DFT results

[DFT-r2SCAN] YbRu2Si2 (I4/mmm, #139) (remark: doubtful): DOS within ~0.2 eV of EF = 2.184 states/eV per atom